DFT results

Crystal; Symmetry; Theory; Largest sphere-integrated spin magnetisation [Bohr magnetons]
Zr2FeSi2; No. 71; r²SCAN; 2.31